DFT results

| Formula | Symmetry | System | Theory | r2SCAN molecular adsorption energy of N2 [eV] |
|---|---|---|---|---|
| B12 Zr1 | Fm-3m, No. 225 | (110) surface plane | r2SCAN meta-GGA | -0.95 |
| Ta2GaC MAX phase | - | (0001) surface plane | r2SCAN meta-GGA | -2.00 |
| DyFe2Al | P-3m1 | (10-10) surface | r2SCAN meta-GGA | -1.64 |
| HfAs2 | Pnma | (210) surface | r2SCAN meta-GGA | -0.62 |